Simulation summary

We ran vdW-DF2 on H₂Se on unpassivated, bare Rh(111) (molecular adsorption, coverage 1.01 nm⁻²) (remark: at best metastable, as a reacted form is lower in r2SCAN+rVV10) and found that its closest bonding distance of adsorbate Se to surface Rh is 2.54 Å.